- sixfold-coordinated site on the α-AlF₃ (011̄2) surface, reaction Al(C2H5)* + 2 F* → Al vacancy + AlF2(C2H5)(g) at a top Al atom (originally bonded to 6 F), cell area 1.92 nm²: ωB97M-V//r²SCAN+rVV10 (remark: not checked against measurements) desorption energy of the etching product 5.22 eV
- non-crystalline ZrF₄, reaction Zr(NMe2)4* → Zr vacancy + Zr(NMe2)4(g) at a top Zr atom (originally bonded to 6 F), cell area 1.39 nm²: r²SCAN+rVV10 (remark: not checked against measurements; a state may be metastable; one site of one small amorphous model) desorption energy of the etching product 2.40 eV